Relaxed structures from a DFT study of the Ga vacancy at the perfect basal screw dislocation in GaN (P63mc)

They can include metastable forms and reference structures, such as a clean host or a free molecule. Learned potentials proposed many of the starting structures, and made any amorphous part.

The defect in the dipole's cell (Ga287N288, charge -1), relaxed in r2SCAN:
575
Lattice="16.6421 -15.5336 1.5917 16.5744 15.5336 -1.592 0 0 12.7345" pbc="T T T"
N 23.266 7.468 -0.72
Ga 10.374 8.064 -0.601
N 21.408 4.923 -0.473
N 12.214 7.432 -0.458
Ga 21.43 8.107 -0.549
N 21.438 10.061 -0.503
Ga 12.218 5.486 -0.418
Ga 17.731 5.52 -0.367
N 17.738 7.469 -0.425
Ga 15.899 8.093 -0.399
N 15.909 10.041 -0.377
Ga 12.23 10.652 -0.443
Ga 17.743 10.689 -0.388
N 15.897 4.867 -0.336
N 17.747 12.639 -0.298
N 12.199 2.254 -0.203
N 17.713 2.287 -0.214
Ga 15.882 2.918 -0.191
Ga 15.909 13.271 -0.25
Ga 17.732 0.339 0.034
N 15.913 -0.318 0.096
Ga 26.068 0.266 0.089
Ga 12.239 0.31 0.158
N 3.858 2.285 0.227
Ga 15.942 -2.268 0.268
Ga 29.744 2.918 0.263
N 12.252 -2.921 0.372
Ga 21.505 -2.249 0.368
N 10.43 -0.326 0.364
Ga 10.419 -2.27 0.52
N 25.998 2.231 0.468
N 10.409 -5.496 0.645
Ga 7.603 2.905 0.571
N 7.606 4.853 0.624
Ga 26.037 5.493 0.635
Ga 23.33 -4.825 0.685
N 23.333 -2.863 0.691
Ga 6.704 -4.84 0.923
Ga 24.189 2.889 0.863
N 24.199 4.85 0.891
Ga 24.201 8.1 0.852
N 27.038 -5.528 0.992
N 6.692 -2.884 0.961
Ga 9.439 5.48 0.973
N 9.431 7.427 0.973
Ga 20.485 5.544 1.122
N 20.496 7.488 1.059
Ga 13.139 8.074 1.141
Ga 20.507 10.692 1.107
Ga 4.856 -2.262 1.182
Ga 27.073 -2.294 1.182
N 9.387 2.243 1.237
N 13.143 4.849 1.193
N 18.652 4.89 1.229
Ga 14.976 5.5 1.245
N 14.98 7.449 1.192
Ga 18.658 8.11 1.16
N 13.153 10.018 1.153
N 18.667 10.059 1.194
Ga 14.983 10.675 1.219
N 28.901 -2.941 1.279
Ga 6.64 0.357 1.331
N 20.456 2.309 1.254
N 14.994 12.623 1.325
Ga 18.661 13.278 1.303
N 4.835 -0.311 1.41
N 14.962 2.268 1.419
Ga 13.129 2.904 1.377
Ga 18.626 2.941 1.352
N 27.154 -0.371 1.51
N 32.559 -0.313 1.532
Ga 1.16 0.339 1.524
N 18.679 -0.304 1.638
Ga 28.914 0.318 1.552
Ga 20.481 0.375 1.556
Ga 14.992 0.319 1.67
N 15.01 -13.253 1.775
Ga 18.676 -12.601 1.778
N 13.172 -0.328 1.765
N 28.818 2.271 1.849
N 18.696 -10.651 1.93
Ga 15.012 -10.026 1.945
N 15.018 -2.91 1.88
Ga 13.178 -2.277 1.936
Ga 18.712 -2.257 1.863
Ga 9.444 0.315 1.948
Ga 4.789 2.935 1.86
N 13.177 -10.666 2.018
Ga 20.534 -10.009 2.012
N 15.013 -8.076 2
Ga 18.702 -7.427 2.012
N 18.712 -5.476 1.987
Ga 15.019 -4.859 1.982
N 20.554 -2.876 1.971
N 6.585 2.247 2.039
Ga 26.97 2.891 2.034
N 20.54 -8.061 2.102
Ga 13.169 -7.45 2.067
N 13.179 -5.5 2.068
Ga 20.555 -4.834 2.06
N 9.462 -8.083 2.235
Ga 9.477 -4.853 2.248
N 9.467 -2.901 2.155
N 24.549 -0.394 2.179
N 26.981 4.849 2.192
Ga 6.66 5.495 2.207
Ga 24.239 -7.445 2.322
N 24.255 -5.493 2.302
Ga 24.319 -2.271 2.338
N 7.638 -5.479 2.493
Ga 7.644 -2.251 2.542
N 23.184 2.325 2.535
Ga 23.269 5.503 2.498
N 23.268 7.46 2.458
Ga 26.105 -4.89 2.572
N 10.383 4.84 2.604
Ga 10.373 8.052 2.58
Ga 21.433 8.109 2.636
N 26.122 -2.966 2.711
N 21.414 4.915 2.709
N 12.215 7.427 2.724
N 21.44 10.061 2.68
Ga 12.221 10.648 2.739
N 3.924 -2.889 2.775
N 7.69 -0.308 2.761
Ga 10.372 2.899 2.827
Ga 21.37 2.979 2.809
N 15.897 4.865 2.846
Ga 12.218 5.483 2.765
Ga 17.729 5.52 2.818
N 17.737 7.469 2.757
Ga 15.897 8.094 2.785
N 15.906 10.043 2.807
Ga 17.74 10.691 2.796
Ga 29.798 -2.276 2.901
Ga 23.122 0.448 2.883
N 17.737 12.641 2.887
Ga 15.897 13.273 2.936
N 12.199 2.255 2.98
N 17.714 2.282 2.969
Ga 15.882 2.916 2.994
N 2.075 -0.306 3.095
N 29.825 -0.33 3.131
Ga 3.898 0.349 3.058
Ga 26.093 0.268 3.102
Ga 31.629 0.329 3.147
N 21.42 -0.291 3.218
Ga 17.748 0.335 3.213
N 15.926 -0.318 3.272
Ga 12.24 0.311 3.343
N 17.763 -13.248 3.354
Ga 15.929 -12.61 3.378
N 3.857 2.284 3.414
Ga 29.742 2.912 3.446
N 15.939 -10.66 3.526
Ga 17.774 -10.015 3.53
N 17.785 -2.895 3.47
Ga 15.942 -2.268 3.453
N 10.431 -0.326 3.549
N 21.458 -10.649 3.608
Ga 12.242 -10.039 3.629
N 17.779 -8.065 3.6
Ga 15.937 -7.439 3.591
N 15.946 -5.488 3.578
Ga 17.787 -4.845 3.569
N 12.252 -2.92 3.557
Ga 21.498 -2.256 3.567
N 26.006 2.235 3.616
N 12.24 -8.084 3.668
Ga 21.469 -7.427 3.71
N 21.479 -5.477 3.676
Ga 12.251 -4.867 3.665
Ga 10.42 -2.269 3.705
Ga 10.399 -7.447 3.81
N 10.41 -5.494 3.828
Ga 7.603 2.904 3.756
N 7.606 4.851 3.808
Ga 26.047 5.495 3.813
N 23.303 -8.088 3.891
Ga 23.322 -4.841 3.876
N 23.315 -2.89 3.888
Ga 24.204 8.099 4.033
Ga 6.705 -4.836 4.108
N 6.693 -2.881 4.145
Ga 24.209 2.915 4.064
N 24.207 4.867 4.07
N 27.035 -5.544 4.168
Ga 9.438 5.478 4.158
N 9.429 7.425 4.157
N 20.496 7.488 4.239
Ga 27.045 -2.296 4.349
Ga 20.485 5.544 4.308
Ga 13.14 8.068 4.322
Ga 18.657 8.11 4.343
N 13.153 10.012 4.329
Ga 20.506 10.692 4.291
Ga 4.857 -2.261 4.366
N 9.387 2.243 4.421
N 20.454 2.305 4.44
N 13.144 4.847 4.377
N 18.652 4.888 4.41
Ga 14.978 5.498 4.43
N 14.981 7.446 4.375
N 18.666 10.059 4.376
Ga 14.979 10.676 4.401
N 28.88 -2.942 4.459
Ga 6.642 0.356 4.515
Ga 18.626 2.938 4.54
N 14.979 12.627 4.508
Ga 18.66 13.277 4.485
N 27.084 -0.365 4.617
N 4.837 -0.311 4.595
N 14.964 2.266 4.602
Ga 13.132 2.902 4.561
N 32.52 -0.313 4.737
Ga 1.135 0.337 4.718
Ga 28.855 0.309 4.728
N 18.668 -0.308 4.823
Ga 20.463 0.37 4.776
N 13.179 -0.326 4.947
Ga 15.004 0.318 4.854
N 15.008 -13.255 4.957
Ga 18.675 -12.603 4.97
N 28.808 2.26 5.023
Ga 4.79 2.935 5.045
N 18.695 -10.652 5.118
Ga 15.011 -10.03 5.131
N 15.019 -2.909 5.064
Ga 13.18 -2.275 5.12
Ga 18.711 -2.259 5.056
Ga 9.445 0.315 5.132
N 13.176 -10.671 5.2
Ga 20.533 -10.008 5.2
N 15.013 -8.079 5.184
Ga 18.702 -7.426 5.2
N 18.713 -5.475 5.175
Ga 15.019 -4.859 5.168
N 20.556 -2.876 5.166
N 6.586 2.247 5.224
Ga 26.968 2.893 5.202
N 20.541 -8.06 5.291
Ga 13.17 -7.452 5.252
N 13.18 -5.501 5.253
Ga 20.558 -4.832 5.253
N 9.467 -2.902 5.338
N 9.466 -8.082 5.415
Ga 9.478 -4.852 5.432
N 24.415 -0.376 5.39
N 26.984 4.85 5.37
Ga 6.66 5.492 5.393
Ga 24.234 -7.45 5.511
N 24.242 -5.5 5.495
Ga 24.288 -2.262 5.52
N 23.266 7.473 5.636
N 7.639 -5.479 5.674
Ga 26.092 -4.917 5.742
Ga 7.645 -2.251 5.726
N 23.179 2.363 5.702
Ga 23.271 5.517 5.679
N 10.384 4.84 5.788
Ga 10.374 8.051 5.765
Ga 21.431 8.109 5.82
N 26.091 -2.998 5.862
N 7.691 -0.309 5.945
N 21.412 4.925 5.891
Ga 12.219 5.482 5.949
N 12.217 7.428 5.908
N 17.737 7.467 5.94
N 21.438 10.061 5.863
Ga 12.232 10.625 5.924
N 3.923 -2.89 5.957
Ga 10.372 2.898 6.011
Ga 21.364 2.991 6.001
N 15.898 4.864 6.03
Ga 17.732 5.517 6.005
Ga 15.897 8.092 5.967
N 15.905 10.042 5.987
Ga 17.739 10.689 5.979
Ga 29.777 -2.282 6.082
N 17.737 12.639 6.068
Ga 15.897 13.268 6.115
Ga 3.897 0.348 6.238
Ga 26.001 0.298 6.19
Ga 23.059 0.518 6.159
N 12.199 2.254 6.162
N 17.717 2.282 6.155
Ga 15.887 2.913 6.179
N 2.075 -0.308 6.273
N 21.391 -0.292 6.415
N 29.702 -0.336 6.354
Ga 17.765 0.335 6.414
Ga 31.553 0.317 6.35
N 17.75 -13.25 6.542
N 15.932 -0.316 6.458
Ga 12.241 0.31 6.524
Ga 15.911 -12.62 6.57
Ga 15.945 -2.266 6.639
N 3.856 2.283 6.598
Ga 29.7 2.88 6.644
N 15.931 -10.668 6.715
Ga 17.768 -10.019 6.716
N 12.252 -2.921 6.739
N 17.784 -2.894 6.658
N 10.431 -0.326 6.731
N 21.459 -10.65 6.793
Ga 12.243 -10.047 6.814
N 17.776 -8.069 6.784
Ga 15.934 -7.442 6.777
N 15.946 -5.491 6.763
Ga 12.251 -4.868 6.849
Ga 17.787 -4.843 6.757
Ga 21.507 -2.241 6.769
N 26 2.229 6.769
N 12.242 -8.091 6.851
Ga 21.476 -7.419 6.897
N 21.496 -5.467 6.863
Ga 10.42 -2.27 6.888
Ga 7.605 2.904 6.94
Ga 10.402 -7.449 6.994
N 10.41 -5.495 7.011
N 7.609 4.851 6.993
Ga 26.05 5.491 6.998
N 23.304 -8.092 7.08
Ga 23.338 -4.809 7.077
N 23.347 -2.841 7.115
N 24.219 4.907 7.234
Ga 24.205 8.089 7.218
Ga 6.705 -4.84 7.292
N 6.693 -2.884 7.327
Ga 24.193 2.936 7.26
Ga 9.441 5.479 7.343
N 9.435 7.427 7.345
N 27.036 -5.544 7.352
N 20.496 7.486 7.423
Ga 27.04 -2.438 7.496
Ga 4.857 -2.263 7.548
Ga 20.488 5.537 7.5
Ga 13.14 8.067 7.511
Ga 18.659 8.108 7.526
N 13.154 10.011 7.523
Ga 20.506 10.691 7.475
N 28.893 -2.966 7.641
N 9.389 2.242 7.605
N 20.459 2.291 7.617
N 13.144 4.847 7.561
N 18.652 4.883 7.594
Ga 14.978 5.497 7.612
N 14.982 7.446 7.559
N 18.666 10.058 7.558
Ga 14.982 10.671 7.587
N 26.802 -0.542 7.727
Ga 6.643 0.356 7.697
Ga 13.13 2.902 7.744
Ga 18.646 2.927 7.727
N 14.988 12.62 7.691
Ga 18.661 13.277 7.666
N 4.838 -0.312 7.776
N 14.961 2.266 7.785
N 32.525 -0.318 7.894
Ga 1.136 0.336 7.888
N 18.692 -0.297 8.015
Ga 14.997 0.318 8.032
Ga 28.694 0.266 7.987
N 14.975 -13.267 8.147
N 13.174 -0.327 8.129
Ga 20.564 0.353 8.051
Ga 18.673 -12.603 8.152
N 15.016 -2.912 8.247
Ga 18.725 -2.243 8.238
N 28.745 2.22 8.228
Ga 4.791 2.936 8.226
N 18.696 -10.652 8.301
Ga 14.996 -10.04 8.317
N 20.555 -2.887 8.341
Ga 13.179 -2.276 8.303
Ga 9.445 0.314 8.316
N 13.16 -10.696 8.393
Ga 20.534 -10.005 8.383
N 15.007 -8.086 8.368
Ga 13.165 -7.457 8.438
Ga 18.703 -7.427 8.382
N 13.178 -5.504 8.437
N 18.716 -5.48 8.356
Ga 15.017 -4.861 8.351
Ga 20.56 -4.825 8.434
N 25.371 -0.403 8.415
N 6.586 2.246 8.407
Ga 26.896 2.823 8.414
N 20.543 -8.057 8.474
N 9.467 -2.903 8.522
N 9.473 -8.081 8.599
Ga 9.477 -4.855 8.615
N 26.96 4.809 8.566
Ga 6.662 5.496 8.576
Ga 24.24 -7.447 8.694
N 24.265 -5.5 8.674
Ga 24.45 -2.179 8.697
N 23.241 2.387 8.809
N 23.266 7.464 8.822
N 7.639 -5.484 8.858
Ga 7.645 -2.253 8.909
Ga 23.263 5.493 8.857
Ga 26.119 -4.929 8.959
N 10.384 4.84 8.973
Ga 10.379 8.049 8.959
Ga 21.434 8.105 9.002
N 21.438 10.06 9.047
N 26.179 -3.029 9.106
N 3.924 -2.89 9.139
N 7.691 -0.31 9.128
Ga 21.459 2.919 9.14
N 21.41 4.906 9.074
Ga 12.22 5.48 9.134
N 12.22 7.424 9.095
N 17.738 7.467 9.123
Ga 12.228 10.647 9.114
Ga 10.373 2.898 9.195
N 15.896 4.865 9.214
Ga 17.731 5.516 9.183
Ga 15.899 8.091 9.152
N 15.908 10.04 9.172
Ga 17.742 10.689 9.162
Ga 29.788 -2.29 9.267
N 12.2 2.255 9.347
N 17.709 2.28 9.335
N 17.743 12.639 9.25
Ga 15.904 13.271 9.296
N 2.077 -0.307 9.446
Ga 3.899 0.348 9.417
Ga 15.883 2.915 9.36
N 29.761 -0.342 9.482
Ga 31.584 0.321 9.499
N 15.915 -0.32 9.638
N 21.428 -0.304 9.638
Ga 17.741 0.329 9.573
N 17.746 -13.251 9.721
Ga 15.907 -12.619 9.745
Ga 12.241 0.31 9.708
N 17.784 -2.898 9.835
Ga 15.944 -2.268 9.819
N 3.856 2.284 9.778
Ga 29.705 2.899 9.812
N 15.931 -10.669 9.894
Ga 17.767 -10.019 9.896
N 15.945 -5.492 9.944
Ga 17.786 -4.845 9.934
N 12.252 -2.92 9.923
Ga 21.524 -2.177 9.917
N 10.431 -0.327 9.915
N 21.462 -10.649 9.975
Ga 12.217 -10.06 9.999
N 12.234 -8.099 10.035
N 17.775 -8.069 9.966
Ga 15.933 -7.443 9.957
N 21.505 -5.462 10.043
Ga 12.25 -4.868 10.032
Ga 21.481 -7.415 10.078
Ga 10.419 -2.271 10.072
Ga 25.681 0.359 10.1
N 25.965 2.289 10.081
Ga 7.604 2.904 10.123
Ga 10.398 -7.448 10.179
N 10.409 -5.494 10.196
Ga 23.345 -4.787 10.225
N 23.38 -2.813 10.222
N 7.608 4.851 10.176
Ga 26.036 5.485 10.184
N 23.308 -8.088 10.262
Ga 24.136 2.939 10.348
N 24.197 4.902 10.449
Ga 24.202 8.087 10.399
Ga 6.705 -4.843 10.474
N 6.693 -2.885 10.511
Ga 9.439 5.48 10.527
N 9.43 7.427 10.531
N 27.046 -5.552 10.561
N 20.497 7.484 10.607
Ga 4.857 -2.263 10.731
Ga 27.084 -2.268 10.729
N 13.144 4.848 10.746
Ga 20.49 5.532 10.659
N 14.982 7.447 10.744
Ga 13.142 8.072 10.694
Ga 18.66 8.106 10.709
N 13.158 10.016 10.706
N 18.667 10.057 10.742
Ga 20.507 10.69 10.657
N 28.903 -2.947 10.84
N 9.388 2.242 10.788
N 20.45 2.308 10.793
N 18.649 4.891 10.778
Ga 14.978 5.499 10.796
Ga 14.987 10.675 10.77
Ga 6.642 0.356 10.88
Ga 13.13 2.902 10.929
Ga 18.633 2.94 10.894
N 15.002 12.622 10.877
Ga 18.663 13.277 10.85
N 4.837 -0.312 10.958
N 14.962 2.267 10.97
N 27.141 -0.358 11.125
N 32.54 -0.312 11.063
Ga 1.148 0.338 11.065
Ga 28.879 0.325 11.129
Ga 20.428 0.353 11.067
N 18.626 -0.311 11.205
Ga 14.996 0.318 11.217
N 14.977 -13.262 11.322
Ga 18.674 -12.602 11.33
N 13.173 -0.327 11.314
N 15.017 -2.911 11.43
Ga 18.721 -2.258 11.412
N 28.803 2.278 11.415
Ga 4.791 2.937 11.408
N 18.697 -10.652 11.481
Ga 14.999 -10.034 11.494
N 18.716 -5.478 11.536
Ga 15.017 -4.861 11.532
N 20.565 -2.886 11.518
Ga 13.179 -2.276 11.486
Ga 9.444 0.315 11.499
N 13.163 -10.682 11.565
Ga 20.534 -10.005 11.563
N 15.008 -8.082 11.55
Ga 13.164 -7.456 11.616
Ga 18.703 -7.426 11.562
N 13.178 -5.503 11.618
Ga 20.561 -4.827 11.608
N 6.586 2.246 11.59
Ga 26.956 2.908 11.615
N 20.543 -8.057 11.652
N 9.466 -2.903 11.706
N 24.581 -0.334 11.672
N 9.468 -8.086 11.783
N 24.261 -5.477 11.847
Ga 9.476 -4.855 11.8
N 26.978 4.86 11.757
Ga 6.662 5.499 11.756
Ga 24.242 -7.434 11.872
Ga 24.336 -2.26 11.872
N 7.638 -5.485 12.043
N 23.169 2.362 12.047
Ga 26.111 -4.876 12.126
Ga 7.644 -2.252 12.092
Ga 23.006 0.486 12.081
Ga 23.266 5.511 12.051
N 10.384 4.84 12.155
N 3.925 -2.89 12.323
N 26.132 -2.945 12.271
N 7.689 -0.309 12.312
Ga 21.351 2.989 12.339
Ga 10.372 2.898 12.379
Ga 29.809 -2.272 12.452
N 2.079 -0.305 12.631
Ga 3.901 0.349 12.601
N 21.427 -0.294 12.747
N 29.843 -0.326 12.675
Ga 31.641 0.33 12.692
N 17.752 -13.249 12.9
Ga 15.915 -12.613 12.921
N 17.784 -2.896 13.019
N 15.933 -10.662 13.073
Ga 17.77 -10.016 13.077
N 17.777 -8.067 13.148
Ga 15.934 -7.44 13.139
N 15.945 -5.49 13.127
Ga 17.786 -4.845 13.116
N 21.461 -10.647 13.157
Ga 12.238 -10.04 13.182
N 12.24 -8.086 13.219
N 21.489 -5.473 13.227
Ga 12.25 -4.869 13.215
Ga 21.474 -7.423 13.26
N 23.307 -8.083 13.44
Ga 10.397 -7.451 13.36
